Calculated properties

Compound & Symmetry & Functional & Electronic density of states N(E$_F$) with SO coupling [per eV per atom] \\
\hline
tetragonal Ca$_2$Ag$_3$Al$_4$Sn & P$\bar{4}$m2, No. 115 & r2SCAN & 0.36 \\